Calculated properties

At the PBE+D3(BJ) level, a vanadium dopant on a Mo site (site 1 of 2) in trigonal W$_{2}$Mo$_{2}$S$_{3}$Se$_{5}$ (space group P3m1) (1/6 substitution) shows a cell parameter a of 3.233 Å, a c lattice constant of 24.83 Å, an average bond length at the dopant site (6 nearest neighbors) of 2.415 Å and a relative change in volume per atom of -0.562 %.